Simulation summary

PBEsol ΔSCF on r2SCAN geometries gives the Si(Ga)–V(As) center in CuAu-I ordered GaInAs₂ (In and Ga in alternate (001) planes (the real alloy is mostly random), charge 0, atom: As with 1 Si at 2.47 Å, 1 Ga at 2.49 Å and 2 In at 2.63 to 2.64 Å, 2.5 Å from the defect) (remark: such values missed their lab check; one k-point can split like atoms by about 0.3 eV) a binding-energy shift of the As 3d photoemission peak from its position in the defect-free material of 0.05 eV.

HSE06 ΔSCF on r2SCAN geometries gives the Zn(Ga)–V(As) center in zinc-blende gallium arsenide (charge 0, atom: As with 1 Zn at 2.38 Å and 3 Ga at 2.43 to 2.45 Å, 2.4 Å from the defect) (remark: such values missed their lab check; one k-point can split like atoms by about 0.3 eV) a binding-energy shift of the As 3d photoemission peak from its position in the defect-free material of -0.24 eV.